Calculated properties

According to hybrid DFT (HSE06), a Si dangling bond (backed by three Si, a centre of the Pb family) near the interface of nitrided SiO2/Si(001) (1.0 Å into the Si from interface 1) (remark: one site in one model; shallow levels aren't counted) has a stable charge with the Fermi level at the VBM of Si of 0.00 e and a stable charge with the Fermi level at the CBM of Si of -1 e.
According to HISS, a Si vacancy near the Si3N4/Si(001) interface (5.5 Å into the Si from interface 2, at a site bonded to 4 Si) (remark: one site in one model; shallow levels aren't counted) has a stable charge with the Fermi level at the VBM of Si of 0.00 e and a stable charge with the Fermi level at the CBM of Si of -1 e.